First-principles data

Crystal; Case; Theory; Remark; Net Ru growth per cycle (200 °C) [atoms/nm²]
thermally activated ALD of Ru on ruthenium (0001) with a RuF5 half-cycle followed by the AlH3(N(CH3)3) half-cycle; doses: 10 Pa for 2 s then 100 Pa for 10 s, with 5 s purges; a mean-field microkinetic model on RPBE//rev-vdW-DF2 (worse than guessing on published processes); "this model missed its lab check; some by-products' volatility is assumed; the cycles deposit an excess of the co-reactant's metal, with solid AlF3 favoured; the co-reactant alone keeps depositing its own metal; the outcome rests on a by-product's vapour pressure, which is very unsure"; 0.00